At the TASK level, C on O's site near the interface of amorphous SiO2 on β-Ga2O3(-201) (3.2 Å inside β-phase Ga2O3 from interface #1) (remark: one site in one model; a metastable level in HSE06; includes a wider rearrangement of the stack; the same calculation in HSE06 missed its lab check) shows a transition level above valence band of β-Ga2O3 (+3/+2) of 1.16 eV and a transition level above valence band of β-Ga2O3 (+2/+1) of 2.41 eV.